Crystal	Case	Theory	Remark	Result
metal-ferroelectric-metal stack of (001)-oriented P4mm PbTiO3 and Pt(001) electrodes at zero bias	17 cation planes thick, ending in PbO, fcc Pt strained to fit the film, abrupt single-domain model, with Ca in place of all the outermost cations at its top interface	PBEsol on r2SCAN+rVV10 geometries	not checked against measurements	Eup − E_down per unit area 0.79 J m⁻²
short-circuited Mo(110)/wurtzite Al0.67Sc0.33N(0001)/Mo(110) capacitor	8 cation planes thick, ordered alloy with zigzag chains of the rarer cation, bcc Mo strained to fit the film, abrupt single-domain model, with 1 N added for each outermost cation at its top interface	PBEsol with a finer k-mesh on r2SCAN+rVV10 geometries	not checked against measurements; an electrode reconstructed	Eup − E_down per unit area -1.79 J m⁻²
RuAl(001)/BaTiO3(001)/RuAl(001) capacitor (P4mm film, Ru-terminated electrodes) under short-circuit boundary conditions	16 cation planes thick, ending in TiO2 below and BaO above, CsCl-type RuAl strained to fit the film, abrupt single-domain model	PBEsol on r2SCAN+rVV10 geometries	not checked against measurements; the electrode is strained by up to 5.9%	Eup − E_down per unit area 0.20 J m⁻²
shorted MIM structure with TiN(001) plates and a (001)-oriented P4mm BaTiO3 insulator	16 cation planes thick, ending in TiO2 below and BaO above, rock-salt TiN strained to fit the film, abrupt single-domain model	LDA on r2SCAN+rVV10 geometries	not checked against measurements; the electrode is strained by up to 6.1%	Eup − E_down per unit area 0.83 J m⁻²
a shorted capacitor of tetragonal (P4mm) BaTiO3 (001) between SrO-ended SrRuO3(001) electrodes	17 cation planes thick, ending in TiO2, cubic perovskite SrRuO3 strained to fit the film, abrupt single-domain model, with Zr in place of all the outermost cations at its top interface	PBEsol with a finer k-mesh on r2SCAN+rVV10 geometries	not checked against measurements	Eup − E_down per unit area 0.01 J m⁻²
a shorted capacitor of tetragonal (P4mm) BaTiO3 (001) between Ir-ended IrAl(001) electrodes	16 cation planes thick, ending in TiO2 below and BaO above, CsCl-type IrAl strained to fit the film, abrupt single-domain model	PBEsol on r2SCAN+rVV10 geometries	not checked against measurements; the electrode is strained by up to 6.2%	Eup − E_down per unit area -0.38 J m⁻²
short-circuited TiN(111)/Pca2_1-Hf0.5Zr0.5O2(001)/TiN(111) heterostructure with each electrode terminated by its Ti plane	8 cation planes thick, ordered alloy, rock-salt TiN strained to fit the film, abrupt single-domain model, polarization counted from cubic fluorite, with 1/6 O removed for each outermost cation at its top interface	RPBE on r2SCAN+rVV10 geometries	not checked against measurements	Eup − E_down per unit area 0.08 J m⁻²
a shorted capacitor of wurtzite Al0.67Sc0.33N (0001) between Al(111) electrodes	8 cation planes thick, ordered alloy with zigzag chains of the rarer cation, fcc Al strained to fit the film, abrupt single-domain model, with 1 N added for each outermost cation at its top interface	r2SCAN+rVV10	not checked against measurements; an electrode reconstructed	Eup − E_down per unit area 0.84 J m⁻²; voltage on the top electrode that equalizes the depths of the two ferroelectric wells, to first order -0.42 V
CoAl(001)/BaTiO3(001)/CoAl(001) capacitor (P4mm film, Co-terminated electrodes) under short-circuit boundary conditions	16 cation planes thick, ending in TiO2 below and BaO above, CsCl-type CoAl strained to fit the film, abrupt single-domain model	RPBE on r2SCAN+rVV10 geometries	not checked against measurements	Eup − E_down per unit area 0.03 J m⁻²
metal-ferroelectric-metal stack of (001)-oriented P4mm PbTiO3 and Pd(001) electrodes at zero bias	16 cation planes thick, ending in TiO2 below and PbO above, fcc Pd strained to fit the film, abrupt single-domain model	RPBE on r2SCAN+rVV10 geometries	not checked against measurements	Eup − E_down per unit area -2.00 J m⁻²
P4mm PbTiO3(001) ferroelectric capacitor with RuO2-terminated SrRuO3(001) top and bottom electrodes in short circuit	17 cation planes thick, ending in PbO, cubic perovskite SrRuO3 strained to fit the film, abrupt single-domain model, with Ba in place of all the outermost cations at its top interface	RPBE on r2SCAN+rVV10 geometries	not checked against measurements	Eup − E_down per unit area 0.35 J m⁻²
a shorted capacitor of wurtzite Al0.67Sc0.33N (0001) between Pt(111) electrodes	8 cation planes thick, ordered alloy with zigzag chains of the rarer cation, fcc Pt strained to fit the film, single domain, with 1 N added for each outermost cation at its top interface	spin-polarized r2SCAN+rVV10 on geometries relaxed without spin	not checked against measurements; an interface reacted	Eup − E_down per unit area -1.34 J m⁻²
a shorted capacitor of polar (Pca21) Hf0.5Zr0.5O2 (111) between Ru(0001) electrodes	6 cation planes thick, ordered alloy, hcp Ru strained to fit the film, abrupt single-domain model, polarization counted from cubic fluorite, with W in place of all the outermost cations and 1 O added for each outermost cation at its top interface	PBEsol with a finer k-mesh on r2SCAN+rVV10 geometries	not checked against measurements	Eup − E_down per unit area -0.34 J m⁻²
shorted MIM structure with TiN(001) plates and a (001)-oriented P4mm PbTiO3 insulator	16 cation planes thick, ending in TiO2 below and PbO above, rock-salt TiN strained to fit the film, abrupt single-domain model	LDA on r2SCAN+rVV10 geometries	not checked against measurements; the electrode is strained by up to 8.1%	Eup − E_down per unit area 2.02 J m⁻²
IrAl(001)/PbTiO3(001)/IrAl(001) capacitor (P4mm film, Ir-terminated electrodes) under short-circuit boundary conditions	16 cation planes thick, ending in TiO2 below and PbO above, CsCl-type IrAl strained to fit the film, abrupt single-domain model	RPBE on r2SCAN+rVV10 geometries	not checked against measurements; the electrode is strained by up to 8.3%	Eup − E_down per unit area -1.67 J m⁻²
short-circuited Mo(110)/Hf0.5Zr0.5O2(001)/Mo(110) capacitor with a polar Pca2_1 film	8 cation planes thick, ordered alloy, bcc Mo strained to fit the film, abrupt single-domain model, polarization counted from cubic fluorite, with W in place of all the outermost cations and 1 O added for each outermost cation at its top interface	PBEsol with a finer k-mesh on r2SCAN+rVV10 geometries	not checked against measurements	Eup − E_down per unit area -0.45 J m⁻²
shorted capacitor of polar (Pca21) Hf0.5Zr0.5O2 (001) on W(110) and under Mo(110)	8 cation planes thick, ordered alloy, bcc W and bcc Mo strained to fit the film, abrupt single-domain model, polarization counted from cubic fluorite	r2SCAN+rVV10	not checked against measurements	Eup − E_down per unit area 0.16 J m⁻²; voltage on the top electrode that equalizes the depths of the two ferroelectric wells, to first order -0.14 V
shorted MIM structure with TiC(001) plates and a (001)-oriented P4mm BaTiO3 insulator	16 cation planes thick, ending in TiO2 below and BaO above, rock-salt TiC strained to fit the film, abrupt single-domain model	r2SCAN+rVV10	not checked against measurements; the electrode is strained by up to 8.2%	Eup − E_down per unit area 0.50 J m⁻²
metal-ferroelectric-metal stack of (001)-oriented P4mm PbTiO3 and V(001) electrodes at zero bias	16 cation planes thick, ending in TiO2 below and PbO above, bcc V strained to fit the film, abrupt single-domain model	spin-polarized r2SCAN+rVV10 on geometries relaxed without spin	not checked against measurements; the electrode is strained by up to 7.9%	Eup − E_down per unit area -0.19 J m⁻²
a shorted capacitor of tetragonal (P4mm) BaTiO3 (001) between Ir(001) electrodes	16 cation planes thick, ending in TiO2 below and BaO above, fcc Ir strained to fit the film, abrupt single-domain model	r2SCAN+rVV10	not checked against measurements	Eup − E_down per unit area -0.72 J m⁻²
wurtzite Al0.67Sc0.33N(0001) film sandwiched between Ti-terminated TiN(111) electrodes under short-circuit conditions	8 cation planes thick, ordered alloy with zigzag chains of the rarer cation, rock-salt TiN strained to fit the film, abrupt single-domain model, with 1/3 N removed for each outermost cation at its top interface	PBEsol with a finer k-mesh on r2SCAN+rVV10 geometries	not checked against measurements; the electrode is strained by up to 5.6%	Eup − E_down per unit area -0.01 J m⁻²